{"compound": "carbon-bridged OSG (SiCOH) with bridging CH₂:O = 1:3 (model Si₃₂C₁₆O₄₈H₃₂)", "system": "reaction Si-O + H2S → Si-SH + H-O of one molecule with one Si-O bond, at one 1.64 Å bond picked for a low transition state, with the attacked Si bonded to 3 O and 1 C, and the leaving O to 2 Si at an angle of 135° to the bond", "method": "PBE0-D3(BJ) on r²SCAN+rVV10 geometries", "remark": "not checked against measurements; the glass is a bond-switching model", "energy of the molecule beside the bond before it reacts (relative to the free gas and the empty glass) [eV]": -0.19}
{"compound": "hydrogenated amorphous silicon carbide (SiC:H) with 42% H (modelled as Si40C44H60)", "system": "reaction Si-H + H2S → Si-SH + H2 of one molecule with one Si-H bond, at one 1.49 Å bond picked for a low transition state, with the attacked Si bonded to 1 H and 3 C, and the leaving H to 1 Si", "method": "rev-vdW-DF2 on r²SCAN+rVV10 geometries", "remark": "not checked against measurements; the glass is a bond-switching model", "energy of the molecule beside the bond before it reacts (relative to the free gas and the empty glass) [eV]": 0.03}
{"compound": "amorphous Si₂₈B₆P₄O₇₅ (BPSG, 3 B : 2 P : 14 Si)", "system": "reaction P-O + HBr → P-Br + H-O of one molecule with one P-O bond, at one 1.58 Å bond picked as typical, with the attacked P bonded to 4 O, and the leaving O to 1 B and 1 P at an angle of 140° to the bond", "method": "PBE0-D3(BJ) on r²SCAN+rVV10 geometries", "remark": "not checked against measurements; the glass is a bond-switching model", "energy of the molecule beside the bond before it reacts (relative to the free gas and the empty glass) [eV]": -0.40}
{"compound": "non-crystalline TeO₂", "system": "reaction Te-O + H2O → Te-OH + H-O of one molecule with one Te-O bond, at one 2.13 Å bond picked as typical, with the attacked Te bonded to 4 O, and the leaving O to 2 Te at an angle of 132° to the bond", "method": "rev-vdW-DF2 on r²SCAN+rVV10 geometries", "remark": "not checked against measurements; a learned potential made the glass; other bonds change too", "energy of the molecule beside the bond before it reacts (relative to the free gas and the empty glass) [eV]": -0.12}
{"compound": "non-crystalline LaAlO₃", "system": "reaction Al-O + H2 → Al-H + H-O of one molecule with one Al-O bond, at one 1.78 Å bond picked for a low transition state, with the attacked Al bonded to 4 O, and the leaving O to 3 Al and 1 La at angles of 91°, 92° and 175° to the bond", "method": "PBE0-D3(BJ) on r²SCAN+rVV10 geometries", "remark": "not checked against measurements; a learned potential made the glass; the search is unsure in glasses with a metal", "energy of the molecule beside the bond before it reacts (relative to the free gas and the empty glass) [eV]": -0.08}
{"compound": "amorphous SiOₓ with x = 1.75 (modelled as Si40O70)", "system": "reaction Si-O + H2 → Si-H + H-O of one molecule with one Si-O bond, at one 1.63 Å bond picked as typical, with the attacked Si bonded to 3 O and 1 Si, and the leaving O to 2 Si at an angle of 144° to the bond", "method": "rev-vdW-DF2 on r²SCAN+rVV10 geometries", "remark": "not checked against measurements; the glass is a bond-switching model", "energy of the molecule beside the bond before it reacts (relative to the free gas and the empty glass) [eV]": -0.15}
{"compound": "Si₅₂N₅₆H₁₆ supercell representing Si-rich amorphous SiN:H with 13 at% H", "system": "reaction Si-N + HCl → Si-Cl + H-N of one molecule with one Si-N bond, at one 1.75 Å bond picked as typical, with the attacked Si bonded to 1 H and 3 N, and the leaving N to 3 Si at angles of 108° and 133° to the bond", "method": "r²SCAN+rVV10", "remark": "not checked against measurements; the glass is a bond-switching model", "energy of the molecule beside the bond before it reacts (relative to the free gas and the empty glass) [eV]": 1.16}
{"compound": "non-crystalline WO₃", "system": "reaction W-O + HF → W-F + H-O of one molecule with one W-O bond, at one 1.71 Å bond picked for a low transition state, with the attacked W bonded to 5 O, and the leaving O to 1 W", "method": "r²SCAN+rVV10", "remark": "not checked against measurements; a learned potential made the glass; its cells are open ones, with large voids; the search is unsure in glasses with a metal", "energy of the molecule beside the bond before it reacts (relative to the free gas and the empty glass) [eV]": -0.56}
{"compound": "non-crystalline Zr₂Al₂O₇", "system": "reaction Al-O + H2 → Al-H + H-O of one molecule with one Al-O bond, at one 1.86 Å bond picked for a low transition state, with the attacked Al bonded to 5 O, and the leaving O to 2 Al and 2 Zr at angles of 90°, 132° and 140° to the bond", "method": "r²SCAN on r²SCAN+rVV10 geometries", "remark": "not checked against measurements; a learned potential made the glass; the search is unsure in glasses with a metal", "energy of the molecule beside the bond before it reacts (relative to the free gas and the empty glass) [eV]": 1.05}
{"compound": "non-crystalline La₂Si₂O₇", "system": "reaction Si-O + H2 → Si-H + H-O of one molecule with one Si-O bond, at one 1.59 Å bond picked for a low transition state, with the attacked Si bonded to 4 O, and the leaving O to 1 Si and 2 La at angles of 94° and 114° to the bond", "method": "r²SCAN+rVV10", "remark": "not checked against measurements; a learned potential made the glass; the search is unsure in glasses with a metal", "energy of the molecule beside the bond before it reacts (relative to the free gas and the empty glass) [eV]": -0.09}
{"compound": "non-crystalline SiBCN with 8 atom % H (represented by Si₂₈B₂₄N₅₄C₈H₁₀)", "system": "reaction Si-N + CH3OH → Si-OCH3 + H-N of one molecule with one Si-N bond, at one 1.75 Å bond picked as typical, with the attacked Si bonded to 4 N, and the leaving N to 3 Si at angles of 99° and 125° to the bond", "method": "rev-vdW-DF2 on r²SCAN+rVV10 geometries", "remark": "not checked against measurements; the glass is a bond-switching model; this glass's gap and easiest reactions may be those of defects", "energy of the molecule beside the bond before it reacts (relative to the free gas and the empty glass) [eV]": -0.94}
{"compound": "porous OSG low-k dielectric (SiCOH) with Si:CH3 = 3:2 (represented by Si₂₇C₁₈O₄₅H₅₄)", "system": "reaction Si-O + CH3OH → Si-OCH3 + H-O of one molecule with one Si-O bond, at one 1.62 Å bond picked as typical, with the attacked Si bonded to 3 O and 1 C, and the leaving O to 2 Si at an angle of 139° to the bond", "method": "PBE0-D3(BJ) on r²SCAN+rVV10 geometries", "remark": "not checked against measurements; the glass is a bond-switching model", "energy of the molecule beside the bond before it reacts (relative to the free gas and the empty glass) [eV]": -0.41}